Computed values

F⁻ attack on the Si-Si bond of SiH3-SiH3 in aqueous solution (silicon cluster model), etchant at 1 mol/L, no additional explicit waters, associative path by ωB97M-V/SMD//B3LYP-D4 (remark: this method missed its lab check; the change with temperature is unreliable; rough, as its top isn't a saddle; with so few waters the barrier may be far off) -> effective activation Gibbs energy at 80 °C (maximum rise above the lowest preceding minimum, reactants included) 32.4 kJ mol⁻¹, log10 of the Eyring rate constant per bond (s⁻¹) at 80 °C and 1 M etchant 8.1
fragmentation of adsorbed SiH3CH3 into adsorbed SiH2CH3 and one hydrogen adatom on the Si-terminated (112) face of tetragonal MoSi2 with silicon predeposited at an areal density of 16.9 atoms/nm², A = 1.24 nm² by harmonic transition-state theory on r2SCAN+rVV10//rev-vdW-DF2 (remark: the same calculation in rev-vdW-DF2 missed its lab check on clean surfaces' barriers; the surface itself rearranges; the layer rearranges into a lower form than its reference; the layer has a lower arrangement that the search missed; counts from the reactant's rearranged layer) -> log10 of the forward rate constant in s⁻¹ at 200 °C 8.3, log10 of the forward rate constant in s⁻¹ at 300 °C 8.9, log10 of the forward rate constant in s⁻¹ at 400 °C 9.3
C replacing O, plus added H, near the interface of an amorphous Al2O3 layer on amorphous InGaZn4O7, 0.3 Å from interface 1 on the amorphous Al2O3 side by HISS (remark: one site in one model; a metastable level in HSE06; the passivant doesn't stay bonded at the defect; a nearby site is lower; a lower state of another sort isn't counted; includes a wider rearrangement of the stack; an unsure charge correction; the same calculation in HSE06 missed its lab check) -> E(+7/+6) − E_V, with E_V of amorphous InGaZn4O7 3.08 eV
clean (001) face of TiSi2 in the C54 structure, surface Ti atom (bonded to 8 Si, and to Cl of the adsorbate; 0.1 Å above the adsorbate-free surface's top heavy atom; one of 4 alike) beside reacted GeCl4 (split into Ge (on Si) and 4 × Cl (on Ti)), areal coverage of 0.64 per square nanometer by r2SCAN+rVV10 (remark: the thin slab distorts; the surface is metastable, as it has a lower form; other products may be lower) -> min. Ti-Si bond distance 2.60 Å, length of the longest titanium–silicon bond 2.82 Å, interatomic distance of the Ti-Cl bond (substrate to adsorbate) 2.26 Å